Calculated properties

| Formula | Case | Functional | Entropy at 298 K and 1 bar relative to the separated reactants [J/(mol K)] | Ga-Ga distance (additional bond between the two reactants) [Å] | Ga-Ga Mayer bond order (additional bond between the two reactants) | Ga-C distance (additional bond between the two reactants) [Å] | Ga-C Mayer bond order (additional bond between the two reactants) | Total Hirshfeld charge on the first reactant's atoms [e] |
|---|---|---|---|---|---|---|---|---|
| the product complex of the gas-phase ligand exchange Ga(C2H5)3 + Ga(CH3)3 → Ga(C2H5)2(CH3) + Ga(C2H5)(CH3)2 | singlet | ωB97X-D3(BJ) | -197.2 | 2.54 | 0.23 | 2.20 | 0.55 | -0.08 |